{"compound": "ZnCd4Se2S3", "space_group": "C2", "method": "PBEsol+D3", "remark": "doubtful: it includes the strain energy of another functional's geometry", "mixing energy relative to ZnCd₄Se₅ and ZnCd₄S₅ in the I4̄ structure [meV atom⁻¹]": 3.332}